Crystal  Symmetry  System  Method  Remark  Result
Al(TeO3)(OH)  P2_1/m  -  r²SCAN+D4  -  E_hull (compound itself excluded from the hull) 23 meV/atom
CaY4W2O12  C2/m  (11-2) surface  r²SCAN  -  ionization energy 4.9 eV
Ca4ReN4  P-1  -  r²SCAN  -  shear modulus of elasticity 53 GPa; Young modulus 133 GPa
(100)-oriented ordered Sn0.5Si0.5S2 surface  I-4  -  r²SCAN  -  surface energy 0.5 J m⁻²
Mg8Hg3NbTe12  P1  -  r²SCAN+rVV10  -  E_form -0.7 eV/atom
CsNb3O8  P-1  -  HSE06  -  average volume per atom 17 Å^3/atom
(011)-oriented Y3Ni2RhAs3 surface  Cmcm  spin-unpolarized  r²SCAN  -  workfunction 3.9 eV
Ir6Pt2B8Br3  P-1  -  r²SCAN  -  E_form -0.3 eV/atom
SrNd3Al2O7N  Amm2  -  G₀W₀@r²SCAN  4f levels left out  minimum direct band gap Eg (G0W0 on r2SCAN) 3.35 eV; difference between the direct and fundamental band gaps (G0W0 from r2SCAN) 0.00 eV
SiAs4Se8  F-43m  (100) surface  r²SCAN+rVV10  -  ionization energy 5.2 eV
V48Ga15BC16  Amm2  spin-unpolarized  r²SCAN  -  E_form -0.5 eV/atom
PtScTe  P-3m1  -  r²SCAN  -  average volume per atom 27 Å^3/atom
Co15RuAl15B  Cm  -  r²SCAN  -  largest atomic magnetic moment 0.76 μ_B; saturation magnetisation μ_0M_s 0.01 T; magnitude of the spin polarisation P at the Fermi energy 10 %
Rb2Nb7O18  P-3m1  -  r²SCAN  -  magnetic moment per atom 0.0 μB/atom
Sn3O4F4  P2/c  -  r²SCAN+rVV10  -  average volume per atom 13 Å^3/atom
(13-1)-oriented Ag2Ni2AsO6 surface  C2/m  -  RPBE  relaxed again to a volume 8% larger than its try's  energy of hydrogen adsorption with the revised Perdew–Burke–Ernzerhof (RPBE) functional -1.07 eV; energy of chlorine adsorption with the revised Perdew–Burke–Ernzerhof (RPBE) functional -0.05 eV; RPBE adsorption energy difference E_ads(H) − E_ads(Cl) -1.02 eV
PbCu16Cd8Si7Te8S24  Cm  -  r²SCANh  -  E_form -0.5 eV/atom
Mn2Fe3NiSi2  P4_2/nnm  -  r²SCAN  -  average volume per atom 11 Å^3/atom
BaLaCuTe3  Pnma  -  r²SCAN  -  E_form -1.5 eV/atom
SrCa2Pb4S7  P1  -  a search for surface states (r²SCAN+rVV10)  may differ on a face or cut of like energy  calculated extension of empty surface states into the gap from the conduction band edge 0.00 eV; calculated in-gap extent of occupied surface states above the bulk VBM 0.00 eV; calculated part of the energy gap Eg taken up by surface states 0.00 eV
(0001)-oriented NaLiSr2Th2Cu5Si5 surface  R3m  -  r²SCAN+rVV10  -  surface energy 0.4 J m⁻²
MgAl2GeAs4  I-42m  neutral missing germanium atom (VGe)  r²SCAN  -  vacancy-induced change in total magnetic moment 0.00 μ_B
Ca3PI3  I4132  -  r²SCAN  -  shear modulus of elasticity 17 GPa; Young modulus 42 GPa
(SF6)(F2)  C2/c  -  r²SCAN  -  E_form -1.5 eV/atom